Relaxed structures from a DFT study of Ti substituting for Al at the coincidence interface of Al3Sc(111) with N-terminated TiN(111)

They can include metastable forms and reference structures, such as a clean host or a free molecule. Learned potentials proposed many of the starting structures, and made any amorphous part.

A slab (Al53N48Sc18Ti37, net moment 2.1 μB), relaxed in r2SCAN with the first 36 atoms held:
156
Lattice="8.6688 5.0049 0 -8.6688 5.0049 0 0 0 33.49" pbc="T T F"
Ti -2.889 1.67 12.505
Ti -0.014 1.67 12.505
Ti 2.89 1.67 12.505
Ti -7.231 4.176 12.472
Ti -4.341 4.185 12.505
Ti -1.452 4.176 12.472
Ti 1.438 4.185 12.505
Ti 4.328 4.176 12.472
Ti 7.217 4.185 12.505
Ti -2.904 6.675 12.505
Ti 0.001 6.675 12.505
Ti 2.876 6.675 12.505
N -1.452 2.543 13.804
N 4.328 2.543 13.804
N -8.645 4.993 13.804
N -5.816 4.993 13.804
N -2.866 4.993 13.804
N -0.037 4.993 13.804
N 2.913 4.993 13.804
N 5.742 4.993 13.804
N 1.438 7.548 13.804
N -4.341 2.508 13.945
N 1.438 2.508 13.945
N -1.451 7.513 13.945
Al -5.83 3.368 14.939
Al -2.852 3.368 14.939
Al -0.051 3.368 14.939
Al 2.928 3.368 14.939
Al 5.728 3.368 14.939
Al -7.231 5.793 14.939
Al -1.451 5.793 14.939
Al 4.328 5.793 14.939
Al 0.038 8.373 14.939
Sc -1.452 0.84 15.127
Sc -4.341 5.845 15.127
Sc 1.438 5.845 15.127
N -0.006 0.004 6.503
N -4.341 2.507 6.504
N -1.451 2.507 6.502
N 1.439 2.507 6.504
N 4.328 2.507 6.503
N -5.786 5.009 6.503
N -2.896 5.009 6.503
N -0.006 5.009 6.503
N 2.884 5.009 6.503
N 5.773 5.009 6.503
N -1.451 7.512 6.504
N 1.439 7.512 6.503
Ti -1.451 0.838 7.33
Ti 1.439 0.838 7.332
Ti -5.786 3.341 7.332
Ti -2.896 3.341 7.332
Ti -0.006 3.341 7.332
Ti 2.884 3.341 7.332
Ti 5.773 3.341 7.332
Ti -4.341 5.843 7.33
Ti -1.451 5.843 7.332
Ti 1.439 5.843 7.33
Ti 4.328 5.843 7.332
Ti -0.006 8.346 7.332
N -2.896 1.673 8.868
N -0.007 1.673 8.868
N 2.884 1.673 8.868
N -7.23 4.176 8.867
N -4.341 4.176 8.868
N -1.451 4.176 8.867
N 1.439 4.176 8.868
N 4.328 4.176 8.867
N 7.218 4.176 8.868
N -2.896 6.678 8.868
N -0.006 6.678 8.868
N 2.883 6.678 8.868
Ti -0.008 0.007 10.025
Ti -4.341 2.508 10.033
Ti -1.451 2.506 10.025
Ti 1.438 2.508 10.033
Ti 4.328 2.506 10.025
Ti -5.783 5.011 10.025
Ti -2.897 5.012 10.025
Ti -0.004 5.011 10.025
Ti 2.881 5.012 10.025
Ti 5.775 5.011 10.025
Ti -1.451 7.513 10.033
Ti 1.438 7.511 10.025
N -1.451 0.84 11.29
N 1.438 0.844 11.277
N -5.782 3.34 11.277
N -2.9 3.339 11.277
N -0.003 3.34 11.276
N 2.879 3.34 11.277
N 5.777 3.34 11.277
N -4.341 5.845 11.29
N -1.451 5.849 11.277
N 1.438 5.845 11.29
N 4.328 5.849 11.277
N -0.01 8.345 11.277
Al -2.906 1.681 17.404
Al 0.003 1.684 17.399
Al 2.872 1.682 17.403
Sc -7.231 4.18 17.386
Al -4.341 4.162 17.399
Sc -1.452 4.178 17.382
Al 1.436 4.164 17.398
Sc 4.326 4.176 17.386
Al -2.885 6.688 17.401
Al -0.015 6.687 17.404
Al 2.893 6.688 17.4
Al -1.452 9.17 17.4
Sc 1.431 2.514 19.747
Al -0.003 0.012 19.775
Al -1.454 2.516 19.774
Al 4.321 2.517 19.779
Al -5.796 5.014 19.779
Al -2.894 5.012 19.764
Al -0.012 5.013 19.773
Al 2.88 5.007 19.774
Al 5.77 5.014 19.769
Sc -1.452 7.52 19.752
Al 1.436 7.517 19.769
Sc 4.323 7.512 19.753
Al -2.889 3.343 22.136
Al -0.01 3.347 22.137
Al 5.77 3.34 22.133
Al -5.784 3.351 22.132
Sc -4.324 5.839 22.121
Al -1.445 5.844 22.14
Al 4.323 5.837 22.126
Sc 7.207 5.847 22.132
Sc 1.436 5.858 22.132
Al 0.002 8.361 22.122
Al 1.448 0.864 22.174
Al 2.87 3.325 22.171
Al -2.856 1.669 24.528
Al 0.003 1.671 24.541
Al -4.348 4.221 24.532
Sc -1.448 4.178 24.492
Al 1.451 4.175 24.539
Sc 4.35 4.205 24.482
Al 7.221 4.208 24.527
Al -2.934 6.67 24.533
Al 0.022 6.65 24.528
Al 2.859 6.664 24.533
Sc 1.426 9.155 24.482
Ti 2.886 1.676 24.586
Sc -1.419 7.521 26.815
Sc 4.343 7.491 26.816
Sc 1.43 2.519 26.91
Al -4.286 7.482 26.949
Al -0.029 0.03 27
Al -1.466 2.446 26.969
Al -5.727 4.988 26.952
Al -2.918 5.029 26.973
Al 2.855 5.027 26.995
Al 5.803 5.001 26.987
Al 0.047 5.064 26.967
Al 1.467 7.499 26.989
